| Crystal | System | Theory | Remark | Core-level Hf 4f7/2 binding energy (from the vacuum level of the adsorbate-free surface, calibrated to one measured line) [eV] |
|---|---|---|---|---|
| clean (-111)-oriented monoclinic HfO2 surface | surface Hf atom (bonded to 6 O, and to O of the adsorbate; 0.8 Å below the adsorbate-free surface's top heavy atom; one of 2 alike) beside reacted H2O2 (split into HO2 (on Hf) and H (on O)), 0.76 nm⁻² coverage | PBEsol ΔSCF on r2SCAN+rVV10 geometries | its lab check passed, but had no case like this; its calibration, in a metal, may not carry over; other products may be lower; less sure for a transition metal in a compound | 21.19 |
| α-cristobalite SiO2(101) with 4.9 single silanols per nm² | Hf atom (in C12H34HfN4; bonded to 4 N, and to O of the surface) of reacted Hf(NEtMe)4 (turned into C12H34HfN4 (with H2 from the slab, on O)), coverage 0.61 per nm² | r2SCAN ΔSCF on r2SCAN+rVV10 geometries | its lab check passed, but had no case like this; its calibration, in a metal, may not carry over; other products may be lower; less sure for a transition metal in a compound | 21.90 |
| clean (-111)-oriented monoclinic ZrO2 surface | Hf atom (in Cl2Hf; bonded to 2 Cl, and to 3 O of the surface) of the adsorbed product of the step HfCl3* → HfCl2* + Cl* (earlier: HfCl4 dissociates at its bond to Cl), 0.75 nm⁻² coverage | PBEsol ΔSCF on r2SCAN+rVV10 geometries | its lab check passed, but had no case like this; its calibration, in a metal, may not carry over; the product may have lower forms; less sure for a transition metal in a compound | 21.58 |